First-principles data

Within DFT-PBE, Ni4SiTi3 [No. 6] is found to have a calculated energy gap of 0.0 eV.
Within rVV10, SnPbGe2Se4 [Pm] (+2.25% biaxial strain in the (001) plane, other dimensions held) is found to have a calculated energy gap of 0.6 eV.
Within PBEsol+U, Ni4MgSrO8 [No. 119] (spins antiparallel between neighbouring (100) planes) is found to have a calculated energy gap of 1.3 eV.
Within PBEsol+D3(BJ)-ATM, AgNbZrLi [No. 25] (+1% (100) biaxial strain) is found to have a calculated energy gap of 0.0 eV.
Within LAK, TiMoN [I-4m2] (-1.6% biaxial strain in the (001) plane) is found to have a calculated energy gap of 0.0 eV.
Within WC, TiCrC2 [R-3m] (+1.5% biaxial strain in the (0001) plane) is found to have a calculated energy gap of 0.0 eV.
SnZnO2 [No. 25] was studied in HSE06@PBE, where its calculated energy gap equals 1.9 eV.
Within BLYP, Ni2PtIrSi4 [No. 6] is found to have a calculated energy gap of 0.0 eV.